| crystal | symmetry | method | result |
|---|---|---|---|
| Ag3Al | I4/mmm | DFT-r2SCAN | lightness (L*) 86; CIE 1976 a* coordinate 4; b* 7; metric chroma C*_ab 8 |
| tetragonal SmIr₂Ge₂ | P4/nmm, #129 | DFT-r2SCAN | elastic modulus c11 239 GPa; elastic modulus c12 138 GPa; elastic modulus c13 136 GPa; elastic modulus c33 259 GPa; elastic modulus c44 61.2 GPa; elastic modulus c66 52.8 GPa |
| AmBO3 | Pnma | DFT-HSE06 | computed E_g^dir 3.46 eV |
| cubic NiIrZnSn | F4̄3m, #216 | DFT-r2SCAN | imaginary part of the interband dielectric function at 0.5 eV 37; imaginary part of the interband dielectric function at 0.75 eV 13; imaginary part of the interband dielectric function at 1 eV 10; imaginary part of the interband dielectric function at 1.25 eV 10; imaginary part of the interband dielectric function at 1.5 eV 11; imaginary part of the interband dielectric function at 2 eV 12 |
| monoclinic UTeO₆ | P2₁/c, #14 | DFT-HSE06 | computed VBM–CBM gap 3.22 eV |
| monoclinic Ca₆N₃H₂ | C2/m, #12 | DFT-r2SCAN | average QTAIM charge of Ca 1.37 e; average QTAIM charge of N -2.02 e; average QTAIM charge of H -0.83 e |
| Ba3PuNb2O9 | P-3m1 | r2SCAN+U | net magnetization 0.00 μB/atom |
| monoclinic Pd₂CuAg₆ | C2/m, #12 | DFT-r2SCAN | mean Bader basin volume V_Bader of Pd 16.7 Å3; mean Bader basin volume V_Bader of Cu 13.3 Å3; mean Bader basin volume V_Bader of Ag 16.3 Å3 |
| KEuPSe4 | P21/m | r2SCAN+rVV10 | P–Se nearest-neighbor distance 2.20 angstrom; Eu–Se nearest-neighbor distance 3.06 angstrom; K–Se nearest-neighbor distance 3.36 angstrom |
| rhombohedral SrAg₉Sn₂ | R3̄m, #166 | DFT-r2SCAN | R at λ = 450 nm 57 %; R at λ = 550 nm 74 %; R at λ = 633 nm 77 %; R at λ = 650 nm 77 % |
| orthorhombic RbCuMgS₂ | Cmme, #67 | r2SCAN+rVV10 | ΔH_f -1.19 eV atom⁻¹ |
| tetragonal Ta₃VMo₂ | P4/mmm, #123 | DFT-r2SCAN | imaginary part of the interband dielectric function at 3 eV 20; imaginary part of the interband dielectric function at 5 eV 17 |